## KNa2BN2 (110) (I4/mmm), outermost layer half a layer of Na, subsurface KBN2
r2SCAN results
outer atoms move out from slab middle (Na): -0.17 Å

## bismuth scandium oxide (11-20) (R3c), outermost layer O, subsurface O and O, from the bulk band edges
HSE06 results
electron affinity: 2.8 eV

## AgGeH2F8 (P-1)
r2SCAN+rVV10 results
formation energy: -2.0 eV/atom

## SrSb2F12 (P-1)
r2SCAN+rVV10 results
theoretical layer band gap: 6.04 eV
theoretical layer least direct gap: 6.06 eV
theoretical layer band gap with spin-orbit coupling: 6.05 eV

## CaLaMg (101) (P4/nmm), outermost layer 2 Mg, subsurface CaLa and, on the other side, outermost layer CaLa, subsurface CaLa
r2SCAN results
mean surface energy: 0.74 J/m²
mean tensile surface stress averaged over directions: 0.6 N/m

## Au2Be (001) (I4/mmm), outermost layer Au, subsurface Be
r2SCAN results
tensile surface stress averaged over directions: 3.8 N/m

## scheelite-type yttrium vanadate (I41/a), fluorine-on-oxygen substitution (F_O)
r2SCAN with HSE06 band edges results
zero phonon line (hole capture at charge 0): 2.88 eV
relaxation energy (hole capture at charge 0): 0.96 eV
mean phonon energy (hole capture at charge 0): 77 meV
classical barrier to nonradiative capture (hole capture at charge 0): 0.97 eV
emission peak if radiative (hole capture at charge 0): 1.92 eV
emission width at 300 K (hole capture at charge 0): 0.67 eV

## ZnO, In migration by the vacancy mechanism, wurtzite, on Zn's site, paired with a vacancy of Zn, charge -1
r2SCAN results
remark: this method missed its lab check
migration barrier (within the (0 0 1) plane): 1.16 eV